Computed values

Compound, Symmetry, System, Theory, Remark, Result
rutile iridium dioxide, -, uniaxial [001] strain of -4.5%, DFT-PBEsol, -, mean transverse strain 1.796 %
tetragonal Hf1 Ni1 Si2, P4/mmm, -, MACE-MPA-0 (machine-learned potential), -, bulk modulus 175 GPa
trigonal Al2 La1 O6 Yb1, P-3m1, at 10 GPa, CHGNet 0.3.0+D3(BJ) (machine-learned potential), -, volume 11.8 Å³/atom
TiNbCo4, R-3m, -, LAK, doubtful: it includes the strain energy of another functional's geometry, formation energy 0.18 eV/atom
monoclinic O8 Si3 W1, C2, -, DFT-PBE, -, volume 16.6 Å³/atom
triclinic Ge3 Hf2 N8 Zr1, P1, -, MACE-MPA-0 (machine-learned potential), -, lowest optical phonon at the zone centre (negative if imaginary) 70.57 cm⁻¹
orthorhombic As1 Nb1 P1 Ta1, Imm2, -2.4% equibiaxial strain in (100), PET-MAD-S 1.6 (machine-learned potential), -, volume 16.2 Å³/atom
wurtzite lithium fluoride, -, -, DFT-PBEsol, -, lowest optical phonon at the zone centre (negative if imaginary) 146.4 cm⁻¹